Simulation summary

We ran mBEEF on S incorporated on the O sublattice in francium yttrium oxide FrYO$_{2}$ [P6$_{3}$/mmc, hexagonal] (1 in every 16 substituted) (remark: doubtful: it includes the strain energy of another functional's geometry) and found that its substitution energy is 1.85 eV.
We ran GGA-PBEsol on the europium iridium silicide EuIr$_{2}$Si$_{2}$ [I4/mmm, tetragonal] and found that its magnetic moment per atom is 1.35 Bohr magnetons per atom.
We ran WC on the tantalum tungsten selenide Ta$_{3}$WSe$_{8}$ [Cm, monoclinic] and found that its electronic DOS in a window of about ±0.4 eV centered on the Fermi energy is 0.472 states/eV per atom.
When the Mg-Y-Bi compound Mg$_{3}$Y$_{4}$Bi [R$\bar{3}$m, rhombohedral] is calculated with r2SCAN+SOC (remark: doubtful: it includes the strain energy of another functional's geometry), the ΔH$_{f}$ is -0.29 eV/atom.